In-Ga-Zn oxide (amorphous, 3:2:1 metal atomic ratio), O atom (bonded to 1 In and 2 Ga; 3.05 Å from the defect) at an O vacancy (charge +2; the missing O was bonded to 2 In, 1 Ga and 1 Zn; nearest metals In at 2.5 Å, Zn at 2.5 Å, In at 2.6 Å, Ga at 3.1 Å and Ga at 3.1 Å)
functional: r2SCAN
remark: such values missed their lab check; a learned potential made the glass
oxygen-17 quadrupolar coupling C_Q: 5.20 MHz
quadrupole asymmetry parameter η: 0.79

adsorbate-free Ge(100) with buckled Ge-Ge dimers in a p(2×2) arrangement, C atom (in C2H6N; bonded to 3 H and N; one of 2 alike) of the adsorbed product of the step SiH(NMe2)3 → SiH(NMe2)2* + NMe2*, adsorbate coverage of 0.78 per nm²
functional: r2SCAN ΔSCF on r2SCAN+rVV10 geometries
remark: not checked against measurements; the product may have lower forms
C 1s core-level shift (CLS) referenced to C with 3 H and one N as bonded neighbors in the free tris(dimethylamino)silane (3DMAS) molecule: -1.07 eV
initial-state C 1s CLS (ref.: C bonded to 3 H and N in gas-phase TDMAS, SiH(NMe2)3): 0.65 eV
ΔE_FS(C 1s) relative to C bonded to 3 H and N in gaseous SiH(NMe2)3: -1.72 eV

gallium arsenide (GaAs), Ag on the Ga site, charge -1, spin 1/2, about C1 symmetry, nucleus: As with 4 Ga at 2.45 to 2.47 Å, 3.95 Å from the atom with the most spin
functional: HSE06
remark: sensitive to the k-mesh; rough, as it's sensitive to the k-mesh
⁷⁵As nuclear quadrupole coupling constant: -6.73 MHz
η: 0.32

baddeleyite-type HfO2, complex of C on the O site and Mg on the Hf site, charge +1, spin 1/2, on the O site with 3 Hf at a mean 2.08 Å, about C1 symmetry, nucleus: C with 2 O at 1.41 to 1.43 Å, 1 Mg at 2.16 Å and 2 Hf at 2.40 to 2.66 Å, part of the defect and with the most spin
functional: DD-PBE0 on HSE06 geometries
¹³C Fermi contact term a: 84.0 MHz
dipolar ¹³C hyperfine coupling constant T (A∥ = a_iso + 2T): 67.5 MHz
net spin within the atom's Voronoi cell: 0.594 electrons

N2 adsorbed on Si(100)-(2×1), with one F on each dimer atom, coverage 0.85 per nm², intact
functional: r2SCAN+rVV10
shortest nonbonded N···F distance between adsorbate N and surface F: 2.92 Å
maximum change in N–N bond length upon adsorption: 0.000 Å

O/InP(110) with 24.5 O atoms nm⁻² adsorbed on the originally clean surface, in-plane supercell area: 1.47 nm2
functional: r2SCAN+rVV10
remark: a rebuilt layer, which a real surface needn't reach
number of broken back bonds per cell: 30

bixbyite In2O3 (Ia-3), Ga on In's site next to Ti on In's site, charge +1, on the In site with 6 O at 2.13 to 2.23 Å
functional: r2SCAN
Bader charge on a single O atom at 1.1 Å from the defect centre: -1.22 e
Bader charge on a single O atom at 2.5 Å from the defect centre: -1.27 e
mean Bader charge on 2 O atoms at 2.6 Å from the defect centre: -1.29 e
mean Bader charge on 2 O atoms at 2.7 Å from the defect centre: -1.28 e
mean Bader charge on 2 O atoms at 2.9 Å from the defect centre: -1.29 e
mean Bader charge on 2 In atoms at 3.2 Å from the defect centre: 1.94 e

molybdenum silicide (Mo3Si) (Pm-3n, cubic), Br diffusing interstitially, Br2 atmosphere at 1 bar, treated as a dilute solid solution with no compound precipitation
functional: r2SCAN+rVV10 + harmonic transition-state theory on rescaled r2SCAN geometries and vibrations
remark: not checked against measurements; the small cell strains the interstitial, raising its energy; the small cell strains the saddle, raising its energy
common logarithm of the permeability coefficient in atoms per metre per second at 100 °C: -119.9
common logarithm of the permeability coefficient in atoms per metre per second at 400 °C: -58.9
common logarithm of the permeability coefficient in atoms per metre per second at 800 °C: -30.6

initially adsorbate-free monoclinic WO3(001) after uptake of 3.7 HCl per nm², removal of one surface atom as H2O(g), in-plane supercell area: 1.08 nm2
functional: r2SCAN+rVV10
remark: not checked against measurements; an upper bound
energy required for removal at the least strongly held site found, any ligands being taken from the surface: 2.38 eV

surface reaction SiBr2CH3_ads → SiBrCH3_ads + Br_ads on tetragonal MoSi2(110) terminated by both Mo and Si atoms
functional: harmonic transition-state theory on r2SCAN+rVV10//rev-vdW-DF2
remark: the same calculation in rev-vdW-DF2 missed its lab check on barriers; no saddle, and the path may rise further
log10(k_f/s⁻¹) at 200 °C: 11.3
log10(k_f/s⁻¹) at 300 °C: 11.6
log10(k_f/s⁻¹) at 400 °C: 11.8
log10 of the backward rate constant in site⁻¹ s⁻¹ at 300 °C and unit coverages: 11.8

splitting of surface-bound SiH3CH3 into surface-bound SiH2CH3 and one hydrogen adatom on the Si termination of C54-TiSi2(111) precovered with CH3CH(CH3)O at an areal density of 4.4 nm⁻², periodic surface cell of 1.36 square nanometres
functional: harmonic transition-state theory on RPBE//rev-vdW-DF2
remark: the surface itself rearranges; the layer rearranges into a lower form than its reference; an adsorbed state may be short-lived; the layer has a lower arrangement that the search missed; the saddle has no imaginary mode on a rigid slab; counts from the reactant's rearranged layer; the top may be too high, as its layer is in a higher form than the reactant's; the search may have missed a lower arrangement of the layer; may be too fast, as any rise to the separated fragments isn't counted; a reactant or product has no intact minimum; the reactant is unbound in this method, so this means little
log10(k_f/s⁻¹) at 200 °C: -13.0
log10(k_f/s⁻¹) at 300 °C: -9.1
log10(k_f/s⁻¹) at 400 °C: -6.3

additional Cl atom in a-Ta50C25N25, single cell, lowest-energy site, Ta neighbors at 2.49, 2.53 and 3.08 Å, no ZPE
functional: RPBE on rescaled r2SCAN geometries
remark: not checked against measurements; a site's energy may be too low, if the glass itself settled; a most stable site has a host atom moved to another place, and a lower one may have been missed; a learned potential made the glass
lowest site solution energy per atom referenced to gaseous Cl2: -0.60 eV

beta-Si3N4, C on the Si site, net spin moment: 1 μB for charge +1, 0 μB for charge 0
functional: HSE06
remark: one vibration describes it poorly; from an extrapolated curve; such barriers missed their lab check, and real ones can be far lower
classical hole capture barrier at charge 0 from the configuration coordinate diagram: 0.32 eV
Marcus activation energy for hole capture by the defect in charge state 0: 0.18 eV

ruthenium silicide (RuSi) (Pm-3m, cubic), Co diffusing interstitially
functional: optB86b-vdW on r2SCAN geometries
remark: not checked against measurements
3D migration barrier: 0.26 eV
solution energy at the highest saddle point, relative to bulk Co: 5.46 eV

uncovered (111) face of platinum, O atom (bonded to Mo, and to Pt of the surface) of intact adsorbed MoO2Cl2, adsorbate coverage of 0.94 per nm²
functional: r2SCAN+rVV10
remark: partly dissociated, with a bond stretched by over 18%
r(O-Mo): 1.77 Å
oxygen–platinum bond distance to the surface: 2.09 Å
vertical distance above the highest heavy atom of the adsorbate-free surface: 2.1 Å

the reaction AlCpCl2* → AlCpCl* + Cl* on Al/Ru-terminated RuAl(110)
functional: harmonic transition-state theory on optB88-vdW//rev-vdW-DF2
remark: the same calculation in rev-vdW-DF2 missed its lab check on barriers; an adsorbate's ring lies on the surface, and has nearly left its metal
log10(k_f/s⁻¹) at 200 °C: 9.7
log10(k_f/s⁻¹) at 300 °C: 10.4
log10(k_f/s⁻¹) at 400 °C: 10.9
log10 of the backward rate constant in site⁻¹ s⁻¹ at 300 °C and unit coverages: 13.1

In-Ga-O in the amorphous phase (In:Ga at. ratio 1:1), O atom (of a hydroxyl; neighbours Ga at 1.90 Å (which has 5 O), In at 2.08 Å (5 O); H at 0.966 Å; 0.97 Å from the defect) at interstitial H (charge +1; as a hydroxyl; nearest metals In at 2.5 Å, Ga at 2.5 Å, Ga at 2.7 Å, Ga at 3.1 Å and Ga at 3.1 Å)
functional: HSE06 on r2SCAN geometries
remark: such values missed their lab check; a learned potential made the glass; includes a lasting rearrangement of the glass; the sign means little, as η is near 1
oxygen-17 quadrupolar coupling C_Q: -6.89 MHz
quadrupole asymmetry parameter η: 0.92

reaction Ni(iPr-amd)2* → Ni(iPr-amd)* + iPr-amd* on Ni/Si-terminated NiSi(111), iPr-amd: N,N'-diisopropylacetamidinate
functional: rev-vdW-DF2
remark: this method missed its lab check; the surface itself rearranges; no saddle was found on the path
forward barrier on the proposed reaction coordinate, measured from the adsorbed reactant: 0.74 eV
energy of the highest point on the proposed path relative to the gas-phase reactant: -2.82 eV

intermetallic PtAl2 (Fm-3m, cubic), Re on the Al site
functional: PBEsol on r2SCAN geometries
remark: not checked against measurements
dissolution energy of Re with elemental bulk Re and Al as reference states: 2.85 eV

free-standing (111) slab of polar orthorhombic (Pca21) ZrO2 with 5 cation layers, 46 Å² surface cell with 1 × (3 O removed, 2 N substituted in) on each side, polar along [001]
functional: r2SCAN+rVV10
remark: not checked against measurements
E_vac at the face with positive polarisation charge referenced to E_vac at the face with negative polarisation charge: -1.06 eV
ΔIP vs. bare film (bulk VBM reference, mean of both surfaces): -0.93 eV

In-Zn-O in the amorphous phase (In:Zn at. ratio 1:5), O atom (neighbours Zn at 1.97 Å (which has 4 O), Zn at 1.98 Å (5 O), Zn at 2.07 Å (4 O), In at 2.16 Å (5 O); 2.86 Å from the defect) at an O vacancy (charge +2; the missing O was bonded to 2 In and 2 Zn; nearest metals In at 1.8 Å, Zn at 2.2 Å, Zn at 2.5 Å, In at 2.9 Å and Zn at 3.2 Å), broadened by 1 eV, energy scale aligned to the experimental peak of ZnO
functional: LAK with a full core hole on r2SCAN geometries
remark: such values missed their lab check; a learned potential made the glass
onset energy of the oxygen K-edge NEXAFS spectrum at the 0.25 Mb level: 530.14 eV
intensity-weighted mean energy of the O K-edge absorption (528–548 eV): 538.67 eV
O K-edge XANES peak energy (peak 1 of 5): 530.3 eV
O K-edge XAS peak position (peak 2 of 5): 535.0 eV
energy of the 3rd of 5 absorption maxima at the oxygen K edge: 538.3 eV
O K-edge XANES peak energy (peak 4 of 5): 542.4 eV

uncovered (110) face of tungsten, Cl atom (in Cl3Ti; bonded to Ti, and to W of the surface; one of 2 alike) of the adsorbed product of the step TiCl4 → TiCl3* + Cl*, adsorbate coverage of 0.88 per nm²
functional: PBEsol ΔSCF on r2SCAN+rVV10 geometries
remark: its lab check passed, but had no case like this; the product may have lower forms
binding energy of the Cl 2p3/2 photoemission line (zero at the Fermi level, calibrated using one measured line): 199.01 eV

I/Ru(10-10) with 4.4 I atoms nm⁻² adsorbed on the originally clean surface, reaction 1/2 I2(g) → I(surface), in-plane supercell area: 0.92 nm2
functional: r2SCAN+rVV10
remark: this method missed its lab check; r2SCAN+rVV10's magnetism here may be an artefact
mean energy of reaction for building up this coverage from zero: -2.67 eV
mean energy change of the reaction on going from 2.2 nm⁻² to this coverage: -2.70 eV

uncoated NiAl(110) substrate, ordered monolayer of the carboxylic acid C3H6O2 (R-COOH → RCOO* + ½ H2, R = ethyl), molecular coverage 4.33 nm⁻², 1 per periodic cell
functional: rev-vdW-DF2
number of adsorbate–surface bonds averaged over the molecules: 2 per molecule
average O–Al bond length (molecule–surface): 1.90 Å

amorphous Al2O3 on amorphous InGaZnO4, O atom (bonded to 4 Al at 1.84 to 2.15 Å; 2.8 Å from the defect's centre; 3.2 Å into the amorphous Al2O3 from the interface) at In on Al's site (charge 0; 1.4 Å into the amorphous Al2O3 from the interface) in a stack
functional: HSE06 ΔSCF
remark: atoms' shifts narrowly missed their lab check; one small model of the interface; includes a wider rearrangement of the stack; atoms move off their sites
defect-induced shift in the O 1s binding energy of the same atom: 0.29 eV

Zn2SnO4 (P4122) with 3.12% of the O sites occupied by Cl (1.5×10²¹ cm⁻³), supercell with periodic neutral dopants, first shell 3 Zn and 1 Sn, lattice vectors of the undoped host (r2SCAN), local symmetry 1, scalar-relativistic (no SOC)
functional: HSE06 on r2SCAN geometries
remark: not checked against measurements
electron–dopant coupling strength (RMS matrix element × cell volume, Δk = 0.81 Å⁻¹, 1.69 eV from the CB edge): 14 eV Å³

hydroxylated (0001) surface of α-Al2O3 with a bridging OH density of 15.3 nm⁻², surface O atom (bonded to 2 Al, and to W of the adsorbate; accepting an H bond from O; level with the adsorbate-free surface's top heavy atom; one of 2 alike) beside the adsorbed product of the step O-H* + O-WF5* → (O)2WF4* + HF (earlier: WF6 binds at O-H and loses F as HF), adsorbate coverage of 0.73 per nm²
functional: HSE06 ΔSCF on r2SCAN+rVV10 geometries
remark: its lab check passed, but had no case like this; the product may have lower forms
O 1s binding energy (referenced to the vacuum level of the adsorbate-free surface, calibrated to one measured line): 534.74 eV
O 1s CLS relative to the substrate component: 0.58 eV

the reaction Hf(NH2)Br3* → Hf(NH)Br3* + H* on Hf/N-terminated HfN(100)
functional: r2SCAN+rVV10//rev-vdW-DF2
remark: this method puts whole depositions too far uphill
reaction energy with each species adsorbed separately: -0.50 eV

oxidation of the Si-Si bond of SiH2F-SiH3 (Si cluster model) by peracetic acid(aq) with HF(aq), +3 explicit H2O, [preassociated etchant] = 1 M, stepwise oxidation
functional: LC-ωPBE-D3(BJ)/SMD//B3LYP-D4
remark: this method missed its lab check; the change with temperature is unreliable
log10 of the Eyring rate constant per bond (s⁻¹) at 80 °C and 1 M preassociated etchant: -2.3

Si0.5Ge0.5(100) with each dimer's Si capped by OH and its Ge by H, in an anti-aligned (alternating-side) pattern along the row, recoil ejection of Si(OH) from the surface, Si(OH) launched as a whole along the outward normal, its Si having 3 bonds to surface Ge and lying 2.10 Å below the outermost atom, 1.22 nm² surface cell, T = 0 K
functional: r2SCAN+rVV10 on r2SCAN geometries
remark: not checked against measurements
ΔE for removal of neutral Si(OH) to infinity (all atoms frozen): 5.90 eV

CH2CH/Ir(100)
functional: RPBE//rev-vdW-DF2
remark: the same calculation in rev-vdW-DF2 missed its lab check; some starts fell apart, so it may be short-lived
E_form using CH4 gas and H2 gas as references: 1.81 eV

V_O complex with 2 N replacing 2 neighboring O, near the a-Al2O3/a-SiO2 interface, a-Al2O3 side of interface 1, d = 1.2 Å
functional: HSE06
remark: one site in one model; shallow levels aren't counted; includes a wider rearrangement of the stack; a more oxidized form may be more stable
lowest-formation-energy charge state with the Fermi level at the valence band edge of amorphous Al2O3: 3 e
equilibrium charge state at E_F = E_C in a-Al2O3: -4 e